Simulation summary

| formula | space group | functional | calculated band gap Eg [eV] |
|---|---|---|---|
| Cu3PtAl4Te8 | P-4 | r2SCAN+rVV10 | 0.00 |